Pt3S4Se2 in P-3m1; HSEsol; calculated smallest valence-to-conduction band gap at the same k-point 1.151 eV